Simulation summary

the aqueous cleavage of the Si-O bond of Si(OSiH3)F2-OSiH3 (a cluster model of SiO2) by F⁻, 6 further explicit waters, etchant at 1 mol/L, associative path / ωB97M-V/SMD//B3LYP-D4 (remark: this method missed its lab check) / Gibbs free energy change at 25 °C from the separated reactants to transition state 4 (H-transfer step): 16.4 kJ/mol / Gibbs free energy of the fourth intermediate (adduct) relative to the separated reactants at 25 °C: 15.8 kJ/mol / Gibbs energy change from the separated reactants to the fifth transition state (Si–O bond rupture) at 25 °C: 19.4 kJ/mol / ΔG(separated reactants → product complex) at 25 °C: -10.6 kJ/mol
SiH3CH3 on Si-terminated Mo3Si(110) with 7.4 Br atoms per nm² preadsorbed, 1.35 nm² surface supercell / rev-vdW-DF2 / intra-adsorbate C–H bond length: 1.10 Å / intra-adsorbate C–Si bond length: 1.88 Å / maximum Si-H bond length within the adsorbate: 1.50 Å
germanium–germanium bond cleavage of GeH(GeH3)2–GeH3 by acid hydrolysis with H3O⁺ in water, modelling germanium, 1 M etchant, +3 explicit H2O, dissociative route / LC-ωPBE-D3(BJ)/SMD//B3LYP-D4 (remark: this method missed its lab check; ωB97M-V's barriers for Ge and SiGe are far above those from measured etch rates) / free energy of activation ΔG_act (25 °C, max. rise from reactants or any prior minimum): 197.1 kJ/mol / log10(k_Eyring/s⁻¹) per bond at 25 °C with 1 mol/L etchant: -21.7
IrO2 (space group P42/mnm), Fe migration by the vacancy mechanism, on Ir's site, paired with a vacancy of Ir / r2SCAN (remark: not checked against measurements; a saddle isn't fully relaxed; a lower path may be missing; activation energies built on it missed their lab check) / 3D migration barrier: 4.91 eV / highest saddle-point energy for solute jumps, relative to the most stable solute–vacancy pair: 2.45 eV
one Br atom on free-standing monolayer 1H-MoS2 with one S vacancy in the upper face, at the transition state for passing through / r2SCAN+rVV10 (remark: bonds of the sheet break open) / net magnetic moment: 1 μ_B / μ_anti,max (PAW sphere): 0.29 μ_B / largest site-projected magnetic moment, absolute value within its PAW sphere: 0.68 μ_B
θ-Al2O3 (space group C2/m), Cr hopping between interstitial positions, path: the lowest for long-range travel along one line, charge 0 / HSE06 (remark: a rival form or path lies close; not checked against measurements) / activation volume for migration (positive when the barrier increases with pressure): -0.3 Å^3
gaseous OsO3, name: osmium trioxide / G0W0@ωB97X-D3(BJ)//ωB97X-D3(BJ) (remark: not checked against measurements) / binding energy of occupied level 7 counted down from the HOMO, degenerate levels counted once: 30.3 eV / binding energy of occupied level 8 counted down from the HOMO, degenerate levels counted once: 31.3 eV
monoclinic ZrO2 (space group P21/c), Co on Zr's site, charge -2, spin 3/2, about C1 symmetry, nucleus: O with 3 Zr at 2.11 to 2.21 Å and 1 Co at 2.23 Å, 2.23 Å from the atom with the most spin / r2SCAN on HSE06 geometries (remark: in a test radical the isotropic part was over 25% off the all-electron value) / isotropic ¹⁷O hyperfine constant A_iso: -10.6 MHz / axial component of the ¹⁷O hyperfine tensor, (A∥ − A_iso)/2: -2.24 MHz
Ir(CH3NC(CH3)NCH2)(CO)2 adsorbed on Ir(111) precovered with 6.2 CN per nm², 1.61 nm² cell / rev-vdW-DF2 (remark: the layer rearranges into a higher form than its reference, and a lower one may exist; the search may have missed a lower arrangement of the layer) / shortest adsorbate-surface Ir-Ir bond length: 2.94 Å / shortest adsorbate-to-substrate C–Ir bond distance: 2.19 Å / shortest adsorbate-to-substrate N–Ir bond distance: 2.06 Å / intra-adsorbate Ir–N bond length: 2.27 Å / maximum C-N bond length within the adsorbate: 1.50 Å / C–C bond distance in the adsorbate: 1.50 Å
amorphous In-Zn-O with In:Zn = 5:1, In atom (bonded to 6 O at 2.07 to 2.31 Å), quenched, defect-free, sample ID 3 / HSE06 on r2SCAN geometries (remark: such values missed their lab check, which had only other elements; a learned potential made the glass) / ¹¹⁵In C_Q: -253 MHz
4H-SiC (space group P63mc), C on Si's site next to C on Si's site, 4H polytype, charge +1, spin 1/2, on the quasi-cubic site of Si and the quasi-cubic site of Si, about C1 symmetry, nucleus: C with 4 Si at 1.87 to 1.90 Å, 2.92 Å from the atom with the most spin / r2SCAN on HSE06 geometries / integrated spin magnetization in the atom's Voronoi volume: 0.043 electrons
IrSi (space group Pnma), free-standing 0.86 nm diameter [001] nanowire, 26 atoms per repeat, as Ir13Si13 / r2SCAN / density of states at the Fermi level: 0.404 states/(eV atom)
c-Si, (Al(Si)–C(i)) defect complex, N↑ − N↓ equivalent to 1 μB at q = 0 and 0 μB at q = -1, higher-lying local minimum at q = 0 / r2SCAN + one-dimensional multiphonon theory with HSE06 coupling (remark: from an extrapolated curve; other routes probably dominate; such values missed their lab check badly, and real capture can be far faster) / direct multiphonon hole capture cross-section at 300 K, charge state -1: 7.7e-18 cm²
inward diffusion of B at the Al-terminated gamma-TiAl(110) surface, indices of the four-atom cell, 1.5 B atoms/nm², from its most stable site up to 2.15 Å deep to that 2.15 to 5 Å deep / r2SCAN+rVV10 + harmonic transition-state theory on rescaled rev-vdW-DF2 geometries and vibrations (remark: not checked against measurements; the slab may have a lower magnetic state; a whole plane shifted sideways, so it may depend on the slab's size) / log10 k (k in s⁻¹) at 200 °C: -12.0 / log10 k (k in s⁻¹) at 300 °C: -7.6 / log10 k (k in s⁻¹) at 400 °C: -4.5
hydroxylated monoclinic HfO2 (-111) facet with 2.3 terminal OH and 2.3 μ-OH groups per nm², surface Hf atom (bonded to 6 O and H; 1.9 Å below the adsorbate-free surface's top heavy atom) beside intact adsorbed SiH3Cl, 0.76 nm⁻² coverage / r2SCAN ΔSCF on r2SCAN+rVV10 geometries (remark: its lab check passed, but had no case like this; partly dissociated, with a bond stretched by over 18%; at best metastable, as a reacted form is lower; less sure for a transition metal in a compound) / ΔEB(Hf 4f7/2) relative to the substrate line: 0.06 eV / initial-state Hf 4f7/2 chemical shift referenced to the substrate signal: -0.01 eV / final-state contribution to the Hf 4f7/2 core-level shift relative to the substrate peak: 0.07 eV
amorphous In-Zn-O with In:Zn = 2:1, In atom (neighbours O at 2.12, 2.12, 2.16, 2.17, 2.18 and 2.26 Å; nearest metal In at 3.10 Å), quenched, defect-free, sample ID 4 / r2SCAN ΔSCF (remark: not checked against measurements; a learned potential made the glass) / EB(In 3d) − ⟨EB(In 3d, defect-free film)⟩: -0.32 eV
bare anatase TiO2(101), C atom (bonded to H, N and C; one of 2 alike) of intact adsorbed pyridine, coverage 0.86 per nm² / r2SCAN+rVV10 / bond length d(C-H): 1.08 Å / bond length d(C-N): 1.34 Å / d_C-C: 1.39 Å / z coordinate relative to the highest non-hydrogen atom of the slab without adsorbate: 2.0 Å
wurtzite Al0.67Sc0.33N(0001) film sandwiched between two Pt(111) electrodes under short-circuit boundary conditions, 8 cation planes thick, ordered alloy with zigzag chains of the rarer cation, fcc Pt strained to fit the film, abrupt single-domain model, with Ru in place of the metal of the electrode's first plane at its top interface / RPBE on r2SCAN+rVV10 geometries (remark: not checked against measurements; an electrode reconstructed; such voltages were far off in lab checks, mostly with the wrong sign) / (φn^top − φn^bottom)/e at zero displacement field: -0.28 V
gaseous HfHF3, name: trifluorohydridohafnium / binary-encounter-Bethe (BEB) theory on G0W0 levels//ωB97X-D3(BJ) (remark: not checked against measurements) / total electron-impact ionization cross section at 12 eV: 0.00428 Å² / total electron-impact ionization cross section at 15 eV: 0.342 Å² / total electron-impact ionization cross section at 20 eV: 1.72 Å² / total electron-impact ionization cross section at 30 eV: 4.07 Å² / total electron-impact ionization cross section at 50 eV: 6.35 Å² / total electron-impact ionization cross section at 70 eV: 7.29 Å²
bixbyite In2O3 (space group Ia-3), (Zn(In)–Zr(In)) defect complex, ground-state configuration in each charge state / DD-r2SCAN (remark: the supercell may bias an open shell's anisotropy; not checked against measurements) / (dE_f/dε_∥)_min over orientations, (001) biaxial strain, tension positive, q = +1, EF = E_VBM: 7 meV/% / biaxial strain coefficient of the defect formation energy ((001) plane, tensile positive), highest value over all orientations, charge state +1, Fermi energy at the valence-band edge: 60 meV/% / strain derivative of the defect formation energy for uniaxial stress along [110] (tensile strain positive), charge state +1, EF at the VBM, minimum over defect orientations: 0 meV/% / maximum strain derivative of the defect formation energy over orientations, uniaxial tension along [110], charge state +1, Fermi level at the VBM: 28 meV/%
hafnon (HfSiO4), (Si(Hf)–Va(Hf)) defect complex, charge -1, spin 1/2, about C1 symmetry, nucleus: Si with 4 O at 1.61 to 1.70 Å, 1.7 Å from the atom with the most spin / DD-PBE0 on HSE06 geometries (remark: the isotropic part lacks core polarization) / ²⁹Si isotropic hyperfine coupling constant: 32.8 MHz / axial component b of the ²⁹Si hyperfine tensor (A∥ = a + 2b): -1.03 MHz
NbSi2 (space group P6222), substrate-free layer, 2.2 nm thick, parallel to the (0001) plane, at 300 K, for charge transport in the [10-10] direction in a slab of 10 atomic planes / PBEsol + non-self-consistent spin-orbit coupling on rescaled r2SCAN geometries (remark: not checked against measurements) / ballistic electrical conductance per unit transverse length: 9.74 G₀/nm / area-normalized ballistic conductance: 0.345 ×10¹⁵ S/m² / ballistic G/A as a fraction of the bulk value: 0.988 / conductivity relative to bulk at the same constant relaxation time: 0.681
Co at the grain boundary of a Σ3 (112)[1-10] symmetric tilt bicrystal of fcc Rh, substitutional (Rh replaced), solute loading 2.83 atoms per nm² / r2SCAN / nearest-neighbor Co-Rh distance (shortest): 2.54 Å / Bader charge on the cobalt solute: 0.47 e / additional expansion perpendicular to the boundary plane vs. the clean boundary: -0.05 Å / magnetic moment of the Co solute: 2.20 μ_B
substitutional nitrogen (N_O) with additional hydrogen near the a-Al2O3/a-In3GaZn2O8 heterointerface, 0.1 Å from interface 1 on the amorphous In3GaZn2O8 side / HISS (remark: one site in one model; shallow levels aren't counted; the passivant doesn't stay bonded at the defect; includes a wider rearrangement of the stack; a more oxidized form may be more stable; its depth differs with its charge) / equilibrium charge state for EF = E_VBM of a-In3GaZn2O8: 6 e / most stable charge state when EF lies at the CBM of a-In3GaZn2O8: 0.00 e